Calculated properties

According to r2SCAN+rVV10, SiH2Cl2 adsorbed on the chlorine-terminated Si0.5Ge0.5(100) surface with a (2×1) dimer reconstruction and a single Cl on each dimer atom (coverage 0.82 per nm², intact) (remark: one random arrangement of the alloy) has a net QTAIM charge of the adsorbate of -0.01 e and a vacuum level shift upon adsorption of 0.26 eV.

According to rev-vdW-DF2, the CH3N(CH3)CH2CHN(CH3)CH3 adsorbate on the Al/Co-terminated CoAl(110) facet has a net atoms-in-molecules (AIM) charge of the adsorbate of -0.69 e, a ΔΦ (after minus before adsorption) at one adsorbate per 0.91 nm² of -1.80 eV and a maximum harmonic vibrational wavenumber of the adsorbate of 3017 cm^-1.

At the rev-vdW-DF2 level, the CH2CH adsorbate on Ir(111) (remark: some starts fell apart, so it may be short-lived) shows a net atoms-in-molecules (AIM) charge of the adsorbate of -0.20 e, a ΔΦ (after minus before adsorption) at one adsorbate per 1.03 nm² of -0.40 eV and a maximum harmonic vibrational wavenumber of the adsorbate of 2984 cm^-1.

According to rev-vdW-DF2, MoO(PhMe) adsorbed on Mo(110) has a net atoms-in-molecules (AIM) charge of the adsorbate of -1.95 e, a ΔΦ (after minus before adsorption) at one adsorbate per 1.12 nm² of -0.97 eV and a maximum harmonic vibrational wavenumber of the adsorbate of 3064 cm^-1.

At the rev-vdW-DF2 level, the CHCC adsorbate on the Al/Sc-terminated Al3Sc(111) facet shows a net atoms-in-molecules (AIM) charge of the adsorbate of -2.32 e, a ΔΦ (after minus before adsorption) at one adsorbate per 1.16 nm² of -0.01 eV and a maximum harmonic vibrational wavenumber of the adsorbate of 3052 cm^-1.

According to r2SCAN+rVV10, Al(NMe2)3 adsorbed on hydroxylated α-Al2O3(0001), with 15.3 bridging OH per nm² (coverage 0.73 per nm², intact) has a net QTAIM charge of the adsorbate of 0.13 e and a vacuum level shift upon adsorption of 0.65 eV.

According to rev-vdW-DF2, Ti(CH3C(CH2)CH3)CpCl2 adsorbed on Al-terminated Al3Ti(110) (remark: some starts fell apart, so it may be short-lived) has a net atoms-in-molecules (AIM) charge of the adsorbate of -2.49 e, a ΔΦ (after minus before adsorption) at one adsorbate per 1.87 nm² of -0.10 eV and a maximum harmonic vibrational wavenumber of the adsorbate of 3137 cm^-1.

At the rev-vdW-DF2 level, cyclo[CCHCHCHCH] adsorbed on Ni/Si-terminated NiSi(010) (axes b < a < c) shows a net atoms-in-molecules (AIM) charge of the adsorbate of -1.23 e, a ΔΦ (after minus before adsorption) at one adsorbate per 1.16 nm² of -0.45 eV and a maximum harmonic vibrational wavenumber of the adsorbate of 3136 cm^-1.

At the r2SCAN+rVV10 level, clean TiN(100) with adsorbed HCOOH (coverage 0.86 per nm², intact) (remark: the program warned about an electronic state; at best metastable, as a reacted form is lower in r2SCAN+rVV10) shows a net QTAIM charge of the adsorbate of -0.15 e and an adsorbate-induced work-function shift, Δφ of -0.06 eV.

According to rev-vdW-DF2, the AlI2 adsorbate on Cu(111) has a net atoms-in-molecules (AIM) charge of the adsorbate of 0.45 e, a ΔΦ (after minus before adsorption) at one adsorbate per 0.9 nm² of 0.00 eV and a maximum harmonic vibrational wavenumber of the adsorbate of 401 cm^-1.

According to rev-vdW-DF2, Mo(NH)F3 adsorbed on Mo/N-terminated β-Mo2N(001) has a net atoms-in-molecules (AIM) charge of the adsorbate of -1.36 e, a ΔΦ (after minus before adsorption) at one adsorbate per 1.08 nm² of -0.03 eV and a maximum harmonic vibrational wavenumber of the adsorbate of 3397 cm^-1.

According to rev-vdW-DF2, SiCl4 adsorbed on Si-terminated PtSi(011) (axes b < a < c) precovered with 15.8 Si per nm² (1.58 nm² cell) (remark: the search may have missed a lower arrangement of the layer) has a net atoms-in-molecules (AIM) charge of the adsorbate of -0.04 e, a ΔWF on adsorption of -0.11 eV and a maximum harmonic vibrational wavenumber of the adsorbate of 593 cm^-1.

According to rev-vdW-DF2, AlClI3 on the Al-terminated (110) surface of Al3Ta (remark: a bond is so stretched that an adsorbate may be little more than its pieces) has a net atoms-in-molecules (AIM) charge of the adsorbate of -1.57 e, a ΔΦ (after minus before adsorption) at one adsorbate per 1.4 nm² of 0.81 eV and a maximum harmonic vibrational wavenumber of the adsorbate of 434 cm^-1.

According to r2SCAN+rVV10, SiH3(NiPr2) adsorbed on hydroxylated rutile SnO2(110), with 4.7 terminal OH and 4.7 bridging OH per nm² (coverage 0.78 per nm², intact) (remark: at best metastable, as a reacted form is lower in r2SCAN+rVV10) has a net QTAIM charge of the adsorbate of 0.05 e and a vacuum level shift upon adsorption of -0.29 eV.

At the rev-vdW-DF2 level, SiHI adsorbed on Si-terminated ZrSi2(021) (axes c < a < b) shows a net atoms-in-molecules (AIM) charge of the adsorbate of -0.13 e, a ΔΦ (after minus before adsorption) at one adsorbate per 0.92 nm² of -0.03 eV and a maximum harmonic vibrational wavenumber of the adsorbate of 2088 cm^-1.

At the rev-vdW-DF2 level, the Si(CH3)2 adsorbate on Ru(0001) shows a net atoms-in-molecules (AIM) charge of the adsorbate of 0.37 e, a ΔΦ (after minus before adsorption) at one adsorbate per 1.02 nm² of -0.61 eV and a maximum harmonic vibrational wavenumber of the adsorbate of 3029 cm^-1.

At the r2SCAN+rVV10 level, BCl3 adsorbed on Si-CH3-terminated a-SiO2 (4.1 Si-CH3 nm⁻²) (coverage 0.69 per nm², intact) (remark: one small patch, and a learned potential made the glass; at best metastable, as a reacted form is lower in r2SCAN+rVV10) shows a net QTAIM charge of the adsorbate of 0.01 e and a vacuum level shift upon adsorption of 0.09 eV.

At the rev-vdW-DF2 level, the PF2O adsorbate on Rh(211) shows a net atoms-in-molecules (AIM) charge of the adsorbate of -0.42 e, a ΔΦ (after minus before adsorption) at one adsorbate per 1.07 nm² of 0.29 eV and a maximum harmonic vibrational wavenumber of the adsorbate of 812 cm^-1.

According to rev-vdW-DF2, Si-terminated hexagonal MoSi2(10-11) with adsorbed CH2N has a net atoms-in-molecules (AIM) charge of the adsorbate of -2.02 e, a ΔΦ (after minus before adsorption) at one adsorbate per 1.07 nm² of -0.27 eV and a maximum harmonic vibrational wavenumber of the adsorbate of 2958 cm^-1.

According to r2SCAN+rVV10, H2O adsorbed on bare C54-TiSi2(001) (coverage 0.64 per nm², intact) (remark: the thin slab distorts; the surface is metastable, as it has a lower form) has a net QTAIM charge of the adsorbate of 0.00 e and an adsorbate-induced work-function shift, Δφ of -0.30 eV.

At the r2SCAN+rVV10 level, CH2F2 adsorbed on bare Si(100), with buckled dimers (p(2×2)) (coverage 0.85 per nm², intact) shows a net QTAIM charge of the adsorbate of -0.04 e and a vacuum level shift upon adsorption of -0.38 eV.

According to r2SCAN+rVV10, SiMe3Cl adsorbed on hydroxylated bixbyite In2O3(111), with 3.4 bridging OH per nm² (coverage 0.56 per nm², intact) (remark: at best metastable, as a reacted form is lower in r2SCAN+rVV10) has a net QTAIM charge of the adsorbate of 0.02 e and a vacuum level shift upon adsorption of -0.37 eV.

At the rev-vdW-DF2 level, Al(CH3CH(CH2)CH3)2 adsorbed on Al-terminated γ-TiAl(110) (remark: some starts fell apart, so it may be short-lived) shows a net atoms-in-molecules (AIM) charge of the adsorbate of -0.51 e, a ΔΦ (after minus before adsorption) at one adsorbate per 1.37 nm² of -0.28 eV and a maximum harmonic vibrational wavenumber of the adsorbate of 2999 cm^-1.

At the rev-vdW-DF2 level, the CHNH2 adsorbate on the Hf/N-terminated HfN(100) facet shows a net atoms-in-molecules (AIM) charge of the adsorbate of -0.86 e, a ΔΦ (after minus before adsorption) at one adsorbate per 1.03 nm² of -0.08 eV and a maximum harmonic vibrational wavenumber of the adsorbate of 3417 cm^-1.